First-principles data

amorphous Si₂₃.₂B₁₃.₆O₅₅.₆N₇.₆ was studied in r²SCAN with HSE06's shift (remark: a learned potential made the glass), where its calculated Tauc band gap equals 6.529 eV and its real part of the refractive index at 633 nm equals 1.513.
Within r²SCAN with HSE06's shift, amorphous Ge25Se63Te12 (remark: a learned potential made the glass; this method failed a lab check: Tauc gap, between like materials) is found to have a calculated Tauc band gap of 1.461 eV.
amorphous Sn73W19In8 oxide was studied in r²SCAN with HSE06's shift (remark: a learned potential made the glass), where its calculated Tauc band gap equals 3.034 eV and its real part of the refractive index at 633 nm equals 2.018.
Within r²SCAN with HSE06's shift, amorphous Al-Si-O (cation ratio Al:Si = 65:35) (remark: a learned potential made the glass) is found to have a calculated Tauc band gap of 5.981 eV and a real part of the refractive index at 633 nm of 1.612.
Within r²SCAN with HSE06's shift, amorphous Al55Si38Y7 oxynitride with 18% N (remark: a learned potential made the glass) is found to have a calculated Tauc band gap of 5.267 eV and a real part of the refractive index at 633 nm of 1.710.
Within r²SCAN with HSE06's shift, amorphous Si84Al16 oxynitride with 60% N (remark: a learned potential made the glass) is found to have a calculated Tauc band gap of 4.899 eV and a real part of the refractive index at 633 nm of 1.859.
Within r²SCAN with HSE06's shift, amorphous indium-germanium-tellurium (10 at.% In, 34 at.% Ge and 56 at.% Te) (remark: a learned potential made the glass; this method failed a lab check: Tauc gap, between like materials) is found to have a calculated Tauc band gap of 0.480 eV.
amorphous Al-Hf-O (cation ratio Al:Hf = 64:36) was studied in r²SCAN with HSE06's shift (remark: a learned potential made the glass), where its calculated Tauc band gap equals 5.910 eV and its real part of the refractive index at 633 nm equals 1.853.
amorphous Al₂₀.₆Hf₁₇.₆O₅₃.₁N₈.₇ was studied in r²SCAN with HSE06's shift (remark: a learned potential made the glass), where its calculated Tauc band gap equals 4.535 eV and its real part of the refractive index at 633 nm equals 1.992.
Within r²SCAN with HSE06's shift, amorphous Bi-Nb-Al-O (cation ratio Bi:Nb:Al = 63:25:12) (remark: a learned potential made the glass) is found to have a calculated Tauc band gap of 3.736 eV and a real part of the refractive index at 633 nm of 2.244.
Within r²SCAN with HSE06's shift, amorphous Zr-Ti-Bi-O (cation ratio Zr:Ti:Bi = 57:22:21) (remark: a learned potential made the glass) is found to have a calculated Tauc band gap of 3.902 eV and a real part of the refractive index at 633 nm of 2.321.
amorphous Si-B-Al-Li-O (cation ratio Si:B:Al:Li = 65:17:10:8) was studied in r²SCAN with HSE06's shift (remark: a learned potential made the glass), where its calculated Tauc band gap equals 7.428 eV and its real part of the refractive index at 633 nm equals 1.494.